DFT results

crystal	case	functional	remark	result
interstitial O atom in the vicinity of the a-Al2O3/a-InGaZn4O7 interface	amorphous Al2O3 layer, 5.4 Å away from interface 2, bonded to 1 oxygen when the charge is +2 and to 4 aluminum when it is -2	HSE	one site in one model; one charge is only metastable; the glass itself may hold the carrier; the defect moves or rebonds away from this site; its depth differs with its charge; this method missed its lab check	E_t − E_v (0/-1), a-InGaZn4O7 2.71 eV; E_C − E_t (0/-1, a-InGaZn4O7) -0.24 eV; E_t − E_v (0/-1), a-Al2O3 2.51 eV; E_C − E_t (0/-1, a-Al2O3) 2.93 eV
interstitial O near the interface of amorphous HfO2 on amorphous InGaZn4O7	0.5 Å into the amorphous InGaZn4O7 from interface 1, bonded to 1 Ga + 1 Hf + 1 O at charge 0, bonded to 1 Ga + 1 Hf + 2 Zn at charge -2	HSE	one site in one model; the glass itself may hold the carrier; this method missed its lab check	E_t − E_v (0/-2), a-InGaZn4O7 1.96 eV; E_C − E_t (0/-2, a-InGaZn4O7) 0.51 eV; E_t − E_v (0/-2), a-HfO2 1.66 eV; E_C − E_t (0/-2, a-HfO2) 3.89 eV